Calculated properties

Q: What does DFT-PBE give for HfTaO₄ [R3̄m]?
A: The lattice constant a is 3.548 Å, the lattice constant c is 17.64 Å, the density is 10.97 g/cm³, the mean distance to the nearest neighbour is 2.178 Å and the shortest distance from Ta to another atom is 2.173 Å.